With r²SCAN, we obtain for TiP2O7 [No. 15] a ⟨q_Bader⟩(Ti) of 2.48 e, a ⟨q_Bader⟩(P) of 3.90 e and a ⟨q_Bader⟩(O) of -1.47 e.